Simulation summary

Calculations on a (100) slab of ordered InAs₀.₅Sb₀.₅ in Pmn2₁ (film 4.5 angstroms in thickness) with DFT (PBE) yield a VBM depth below vacuum of 5.0 eV.
With DFT-LDA, we obtain for a (001) slab of α-sodium metavanadate (film 11.1 angstroms in thickness) a conduction band minimum below the vacuum level of 4.3 eV.
With PBE+D3(BJ), we obtain for a neutral selenium vacancy (VSe) (site 3 of 3) in ordered MoSe₁.₅Te₀.₅ in Pmm2 (24-atom supercell) an average displacement of first-nearest-neighbor atoms away from the defect site of -0.040 Å and a largest displacement of a host atom of 0.070 Å.
With DFT (PBE), we obtain for Zr₃CN in R32 a mean density of states in a window of roughly ±0.4 eV centred on EF of 0.608 states/eV per atom.